Simulation summary

formula  symmetry  case  theory  remark  result
Co1 Mo1 Ru3 Ti3  P4mm  +3% biaxial strain in the (100) plane  HSEsol  doubtful  elastic strain energy 35.97 meV atom⁻¹; mean biaxial stress (tension positive) 13.30 GPa
Ba3 Cr2 O8  R-3m  +1.5% biaxial strain in the (10-10) plane  SevenNet-0 (machine-learned potential)  -  elastic strain energy 1.573 meV atom⁻¹; mean biaxial stress (tension positive) 0.925 GPa
Al6 Co2 Cu3 Ni1  Pm  +3% uniaxial strain along [001]  PET-OMat-S (machine-learned potential)  -  elastic strain energy 6.042 meV atom⁻¹; stress along the uniaxial loading direction (positive for tension) 5.177 GPa
C1 Ge6 Pb1 Si6  Cm  +1% biaxial strain in the (001) plane  DFT (r2SCAN)  -  elastic strain energy 2.252 meV atom⁻¹; mean biaxial stress (tension positive) 1.818 GPa
Na1 Se4 Ti1  P21/c  +1% biaxial strain in the (010) plane  PET-MAD-S 1.6 (machine-learned potential)  -  elastic strain energy 0.808 meV atom⁻¹; mean biaxial stress (tension positive) 0.537 GPa
Ga1 Ge1 Mn1  P4/nmm  +3.6% biaxial strain in the (001) plane  CHGNet 0.3.0 (machine-learned potential)  doubtful: it relaxed to a cell whose proportions differ from the given one's by over 8%  elastic strain energy 12.38 meV atom⁻¹; mean biaxial stress (tension positive) 3.747 GPa
A15 V3Au  Pm-3n  -0.75% biaxial strain in the (111) plane  PET-MAD-S 1.6 (machine-learned potential)  -  elastic strain energy 0.885 meV atom⁻¹; mean biaxial stress (tension positive) -1.367 GPa
O1 Zn1  -  +2.25% shear strain between [11-20] and [1-100]  PET-MAD-S 1.6 (machine-learned potential)  -  elastic strain energy 0.747 meV atom⁻¹; shear stress τ 0.889 GPa
Mn4 Ni5  I4/mmm  -1.5% biaxial strain in the (001) plane  CHGNet 0.3.0 (machine-learned potential)  not the ground state  elastic strain energy 1.936 meV atom⁻¹; mean biaxial stress (tension positive) -1.742 GPa
beta-PbO2  P42/mnm  +1% biaxial strain in the (110) plane, other dimensions held  DFT-LDA  -  elastic strain energy 3.066 meV atom⁻¹; mean biaxial stress (tension positive) 3.939 GPa
NbP2  C2/m  +2% biaxial strain in the (001) plane  optB88-vdW  -  elastic strain energy 10.87 meV atom⁻¹; mean biaxial stress (tension positive) 5.080 GPa
As1 B2 P1  P3m1  -2.4% biaxial strain in the (0001) plane  PET-OMat-S (machine-learned potential)  -  elastic strain energy 18.96 meV atom⁻¹; mean biaxial stress (tension positive) -10.24 GPa
Ni4CuAgIn6  P2/m  +2.4% uniaxial strain along [100], other dimensions held  PET-MAD-S 1.6 (machine-learned potential)  -  elastic strain energy 5.086 meV atom⁻¹; stress along the uniaxial loading direction (positive for tension) 3.617 GPa
Li2 Mn1 Se4 Si1  I-42m  +1.5% biaxial strain in the (001) plane  PET-OMat-S (machine-learned potential)  -  elastic strain energy 2.015 meV atom⁻¹; mean biaxial stress (tension positive) 0.907 GPa
Al1 N1 Nb2  P63/mmc  +2.4% biaxial strain in the (10-10) plane, other dimensions held  MACE-MPA-0 (machine-learned potential)  -  elastic strain energy 18.56 meV atom⁻¹; mean biaxial stress (tension positive) 8.459 GPa
Al3 As6 B1 Ga2  Cm  +2.4% biaxial strain in the (010) plane, other dimensions held  GFN1-xTB (tight binding)  -  elastic strain energy 11.85 meV atom⁻¹; mean biaxial stress (tension positive) 3.594 GPa